Cu₃Hf₃N in #227 | r²SCAN | density 12.20 g/cm³ | energy above competing phases 12 meV/atom | cohesive energy 5.78 eV/atom | states at Fermi level 0.63 per eV per atom
cesium tetraperoxotantalate(V) in #121 | r²SCAN | density 5.13 g/cm³ | energy above competing phases 102 meV/atom | cohesive energy 4.30 eV/atom
Co₇Ge₈NbTe₈ in #1 | r²SCAN | bulk modulus 104 GPa
Sn₂Ba₃P₄ in #14, hydrogen interstitial | the study of a defect (r2SCAN, against HSE06's band edges) | defect's formation energy in mid-gap, under the growth that favours it 0.70 eV
CaSrNaSi₄O₁₀F in #2 | r2SCAN+U ΔSCF, scaled to measurement | estimated energy of Ce³⁺'s lowest 4f-5d absorption 3.65 eV
Sc₄O₅ in #87 | r2SCAN+rVV10 | density 4.16 g/cm³ | energy above competing phases 81 meV/atom | cohesive energy 7.00 eV/atom | states at Fermi level 0.32 per eV per atom
W₃Nb₅ in #123 | r²SCAN | density 12.33 g/cm³ | energy above competing phases 15 meV/atom | cohesive energy 7.02 eV/atom | states at Fermi level 0.85 per eV per atom
(100) Al₄W₁₁ surface in #136 | r²SCAN | work function 4.7 eV
Al₅Cu in #123 | r2SCAN+rVV10 | net moment 0.0 μB per atom
(101̄7) Ga₃Zn₃Nb surface in #166 | r²SCAN | surface energy 1.3 J/m²
Zn17CoW18N36 in P-3m1, (01-11) surface | r²SCAN (remark: perhaps lowered by a distortion) | surface energy 2.3 J/m²
Zn₂SiSe₄ in #82 | r²SCAN | density 4.83 g/cm³ | energy above competing phases 25 meV/atom | cohesive energy 3.22 eV/atom